First-principles data

## NiRh₂Te₄ (space group Cm)
LDA results
remark: doubtful: it includes the strain energy of another functional's geometry
alloy formation enthalpy from the C2/m parent compounds Rh₃Te₄ and Ni₃Te₄: 0.941 meV atom⁻¹